Calculated properties

[GLLB-SC] Mg2SSe (P3m1): calculated band-gap energy = 5.26 eV
[DFT-PBE] AgZr2 (Cmmm, No. 65): density of states N(E) averaged over approximately EF ± 0.2 eV = 1.526 states/eV per atom